Calculated properties

At the B3LYP-D4/C-PCM level, the second transition state in the aqueous cleavage of the Ga-Sb bond of GaCl2(H2O)-SbH2 (a cluster model of GaSb) by H3PO4 (3 further explicit waters, etchant at 1 mol/L, a path on which the metal first binds the new group; at this point: 2 H transfers) shows a Ga-Sb distance (bond to the leaving group) of 2.620 Å and a magnitude of the imaginary frequency of 714 cm-1.